{"compound": "TaSn", "space_group": "F-43m, #216", "method": "DFT-LDA", "formation energy [eV/atom]": 1.76}
{"compound": "UPS", "space_group": "I4/mmm", "method": "HSE06 hybrid DFT", "remark": "doubtful: it includes the strain energy of another functional's geometry", "formation energy [eV/atom]": -1.55}
{"compound": "Cu3AgO4", "space_group": "P2", "method": "HSE06 hybrid DFT", "remark": "doubtful: it includes the strain energy of another functional's geometry", "formation energy [eV/atom]": -0.24}
{"compound": "InTlF6", "space_group": "R-3, #148", "method": "HSE06 hybrid DFT", "remark": "doubtful: it includes the strain energy of another functional's geometry", "formation energy [eV/atom]": -2.25}
{"compound": "ordered Al2Zr0.5Ti0.5O5", "space_group": "Amm2, #38", "method": "r2SCAN meta-GGA", "formation energy [eV/atom]": -3.38}
{"compound": "Li3RhO4", "space_group": "I4/mmm, #139", "method": "HSE06 hybrid DFT", "remark": "doubtful: it includes the strain energy of another functional's geometry", "formation energy [eV/atom]": -1.09}
{"compound": "AuBiO2", "space_group": "P2_1/m, #11", "method": "WC", "remark": "doubtful: it includes the strain energy of another functional's geometry", "formation energy [eV/atom]": -0.76}
{"compound": "LaLiF4", "space_group": "P4/mmm, #123", "method": "r2SCAN meta-GGA", "formation energy [eV/atom]": -3.94}
{"compound": "CaAg2SnS4", "space_group": "I-42m", "method": "PET-OMAD-S (machine-learned potential)", "formation energy [eV/atom]": -0.69}
{"compound": "Pt2RhAl3", "space_group": "P4/mmm, #123", "method": "HSE06 hybrid DFT", "remark": "doubtful: it includes the strain energy of another functional's geometry", "formation energy [eV/atom]": -1.18}
{"compound": "CsRbNiF5", "space_group": "Imm2, #44", "method": "DFT (PBEsol)", "formation energy [eV/atom]": -2.22}
{"compound": "VWO2", "space_group": "R-3m", "method": "r2SCAN meta-GGA", "formation energy [eV/atom]": -1.61}
{"compound": "Sc4PSeS2", "space_group": "Imma", "system": "Imma order with 62% unlike pairs", "method": "BLYP", "remark": "doubtful: it includes the strain energy of another functional's geometry", "formation energy [eV/atom]": -1.84}
{"compound": "Ba3Tb2O5Cl2", "space_group": "I4/mmm, #139", "method": "r2SCAN meta-GGA", "remark": "doubtful: it includes the strain energy of another functional's geometry", "formation energy [eV/atom]": -3.32}
{"compound": "Ag2CdSnSe2Te2", "space_group": "C2, #5", "method": "HSE06 hybrid DFT", "formation energy [eV/atom]": -0.38}
{"compound": "Ca2Ta2O7", "space_group": "C2/m, #12", "method": "HSE06 hybrid DFT", "formation energy [eV/atom]": -3.15}
{"compound": "ordered Ba1.5Ca0.5CoO4", "space_group": "P-3m1, #164", "method": "r2SCAN meta-GGA", "remark": "not the ground state", "formation energy [eV/atom]": -2.33}
{"compound": "Sn4SbAs2", "space_group": "P1, #1", "method": "DFT-LDA", "remark": "doubtful: it includes the strain energy of another functional's geometry", "formation energy [eV/atom]": 0.02}
{"compound": "SrPb2Te3", "space_group": "P-3m1", "method": "PET-OMat-S (machine-learned potential)", "formation energy [eV/atom]": -0.85}
{"compound": "Mo2NiCo", "space_group": "P4/mmm, #123", "method": "vdW-DF-cx", "remark": "doubtful", "formation energy [eV/atom]": -0.01}
{"compound": "NbWCo3", "space_group": "Cc", "method": "PET-OMat-S (machine-learned potential)", "formation energy [eV/atom]": -0.02}
{"compound": "SrEu9Si6", "space_group": "I4/m, #87", "method": "PBE+U", "formation energy [eV/atom]": -0.43}
{"compound": "YZrPt6", "space_group": "P4/mmm", "method": "r2SCAN meta-GGA", "formation energy [eV/atom]": -1.11}
{"compound": "Pd2S3", "space_group": "R-3, #148", "method": "r2SCAN meta-GGA", "formation energy [eV/atom]": -0.27}